Compound; Symmetry; Case; Theory; Remark; Result
CaMnF6; Fm-3m; Fe dopant on a Mn site, substituted fraction x = 1/4; SCAN; doubtful: the run may have ended in a false, metastable or unconverged electronic or spin state; "total spin magnetic moment of the cell 11 μB; maximum local spin moment 2.683 μB"
Ga2Al2NP3; P3m1; C dopant on a P site (next to 1 Al and 3 Ga), 16.7% C-doped; r²SCAN+D3(BJ)-ATM; doubtful; "total spin magnetic moment of the cell 0.139 μB; maximum local spin moment 0.039 μB"
A-Gd2O3; -; C dopant on an O site (6-fold site), substituted fraction x = 1/18; r²SCAN; -; "total spin magnetic moment of the cell 86 μB; maximum local spin moment 6.769 μB"
A15 V3Al; -; Pd dopant on an Al site, substituted fraction x = 1/8; r²SCAN; doubtful; total spin magnetic moment of the cell 7.91 μB
K2NaTlI4; P2/m; Se dopant on an I site (next to 3 K, 2 Na and 1 Tl), substituted fraction x = 1/16; PBEsol; -; "total spin magnetic moment of the cell 1 μB; maximum local spin moment 0.309 μB"
YMnGeO5; P-1; Al dopant on a Ge site, substituted fraction x = 1/4; PBEsol; -; "total spin magnetic moment of the cell 1 μB; maximum local spin moment 3.143 μB"
ordered Ga0.6Al0.4P0.2As0.8; P1; neutral vacancy on the Al sublattice (next to 4 As), 30-atom host supercell; PBEsol; doubtful; "total spin magnetic moment of the cell 0.129 μB; maximum local spin moment 0.018 μB"
L10 CoPt; P4/mmm; Sb dopant on a Co site, substituted fraction x = 1/16; r²SCAN+rVV10; doubtful; total spin magnetic moment of the cell 36.7 μB
Ba4Sr2O5N; C2/c; widely separated impurity pair; r²SCAN; -; "total spin magnetic moment of the cell 2 μB; maximum local spin moment 0.571 μB"
LiCaCl3; R3c; neutral Li antisite on the Ca site, 40-atom host supercell; PBEsol; doubtful: the moment doesn't fit the electron count, so bands are partly filled on this k-mesh; "total spin magnetic moment of the cell 0.730 μB; maximum local spin moment 0.070 μB"
trigonal Na3InCl6; -; Te dopant on a Cl site, substituted fraction x = 1/24; r²SCAN+rVV10; -; "total spin magnetic moment of the cell 1 μB; maximum local spin moment 0.562 μB"
RbNiC2N2Cl; I4/mmm; neutral C antisite on the Cl site, 28-atom host supercell; PBEsol+SOC; doubtful: the moment doesn't fit the electron count, so bands are partly filled on this k-mesh; "total spin magnetic moment of the cell 2.888 μB; maximum local spin moment 1.452 μB; maximum absolute m_orb over all atomic sites 0.109 μB"
Mo2V2S5Se3; Pm; Sb substituting for V (next to 1 S and 5 Se), 1 in 4; HSE06+D3(BJ); doubtful; total spin magnetic moment of the cell 3.954 μB
InNbO4; P2/c; Sr substituting for Nb, 1 in 4; r²SCAN+D3(BJ)-ATM; -; "total spin magnetic moment of the cell 3 μB; maximum local spin moment 0.653 μB"
Mg3S2Se; Immm; P dopant on a S site, substituted fraction x = 1/18; r²SCAN; -; "total spin magnetic moment of the cell 1 μB; maximum local spin moment 0.410 μB"
MnCl2Br2; P-1; Bi dopant on a Mn site, substituted fraction x = 1/6; DD-r²SCANH; -; "total spin magnetic moment of the cell 14 μB; maximum local spin moment 3.347 μB"
CaMg5P4; P-3m1; neutral vacancy on the P sublattice (next to 7 Mg), 40-atom host supercell; LDA; doubtful: the moment doesn't fit the electron count, so bands are partly filled on this k-mesh; "total spin magnetic moment of the cell 0.857 μB; maximum local spin moment 0.044 μB"
Zr3Zn4Se; I4/mcm; Fe dopant on a Zn site, substituted fraction x = 1/16; PBEsol; doubtful; total spin magnetic moment of the cell 0.855 μB
Zr2TiS6; P-3m1; neutral vacancy on the Zr sublattice, 36-atom host supercell; r²SCAN; doubtful: the moment doesn't fit the electron count, so bands are partly filled on this k-mesh; "total spin magnetic moment of the cell 0.668 μB; maximum local spin moment 0.140 μB"
MnPt3O8; -; neutral vacancy on the Pt sublattice in a sheet, 36-atom host supercell; EV93; not the ground state; "total spin magnetic moment of the cell 7 μB; maximum local spin moment 2.901 μB"
laurionite-type BaHOI; -; Y dopant on a Ba site, substituted fraction x = 1/8; PBEsol; -; total spin magnetic moment of the cell 0.986 μB
Fr3LuF6; I4/m; neutral F vacancy (4-fold site), 30-atom cell; r²SCAN; -; "total spin magnetic moment of the cell 1 μB; maximum local spin moment 0.039 μB"
α-NiMoO4; -; Fe dopant on a Ni site (site 2 of 2), substituted fraction x = 1/4; PBEsol+SOC; -; "total spin magnetic moment of the cell 9.989 μB; maximum local spin moment 3.635 μB; maximum absolute m_orb over all atomic sites 0.149 μB"
CdGa5Al5O16; Cm; neutral vacancy on the Ga sublattice (site 1 of 4), 27-atom host supercell; PBEsol+SOC; -; "total spin magnetic moment of the cell 2.999 μB; maximum local spin moment 0.459 μB; maximum absolute m_orb over all atomic sites 0.005 μB"
chalcopyrite CuAlS2; -; Cr dopant on an Al site, substituted fraction x = 1/10; LDA; -; "total spin magnetic moment of the cell 3 μB; maximum local spin moment 3.293 μB"
NpSi3; P4/mmm; Sr dopant on a Np site, substituted fraction x = 1/8; PBEsol; doubtful; total spin magnetic moment of the cell 2.484 μB
Ga3Al4BN8; Cm; neutral vacancy on the Al sublattice (site 3 of 3), 32-atom host supercell; TASK; doubtful: the cell, or its vacuum, may be too small for this result; "total spin magnetic moment of the cell 1 μB; maximum local spin moment 0.376 μB"
alpha-Co; P6_3/mmc; Al at a substitutional site, substituted fraction x = 1/36; PBEsol; doubtful; total spin magnetic moment of the cell 54.13 μB
MoCoGa; I4mm; neutral vacancy on the Co sublattice, 27-atom host supercell; HSE06; doubtful; total spin magnetic moment of the cell 12.19 μB
ordered Ga0.25Al0.75N; P-4m2; neutral vacancy on the Al sublattice (site 1 of 2), 32-atom host supercell; r²SCAN+rVV10; -; "total spin magnetic moment of the cell 1 μB; maximum local spin moment 0.196 μB"
TiSiO4; P6_3mc; neutral Cu in an interstitial position, 36-atom host supercell; PBEsol; -; "total spin magnetic moment of the cell 0.998 μB; maximum local spin moment 0.286 μB"
Mg2SeTe; Cm; Sb substituting for Se (site 2 of 2), 1 in 12; PBEsol; -; "total spin magnetic moment of the cell 1 μB; maximum local spin moment 0.325 μB"